DFT results

Compound, Space group, Case, Method, Remark, Result, experimental value
Li₂In₂STe₃, "C2, no. 5", "Bi atom occupying a Te lattice site (site 1 of 2), 1-in-12 replacement", PET-OMat-S (machine-learned potential), -, substitution energy 1.66 eV, -
Rb4SeTe, R-3m, "neutral Se-on-Te antisite, 24-atom cell", r²SCAN, -, mean outward shift of the defect site's first shell of neighbours -0.105 Å; largest shift of a host atom 0.109 Å, -
As2SSe2, R-3m, "sheet, 1 layer", HSE06+D3, -, calculated band gap 1.30 eV, "bulk As2SSe2 (amorphous): optical gap = 1.62 eV (298 K, photon energy where absorption coefficient is about 8 cm-1, optical transmission)"
TiMo, "Pmmn, no. 59", "(100) surface, 8.9-Å-thick slab", HSE06, -, calculated band gap 0.00 eV, -
Sc₃RuCoAlGa₃, "P-6, no. 174", -, LDA, -, density of states within about 0.4 eV of the Fermi level 0.596 states/eV per atom, -
YInV₂O₈, "I-4m2, no. 119", -, PBEsol, -, calculated smallest direct gap 2.551 eV, -
WNbVCrC3, Pm, -, PBEsol, -, volume 10.4 Å³/atom, -
Cs₄HBr₃, "Cmmm, no. 65", "Te atom occupying a Br lattice site (site 1 of 2), Te doping level: 16.7%", DD-RSH-CAM, doubtful, calculated widest gap near the Fermi level 3.013 eV, -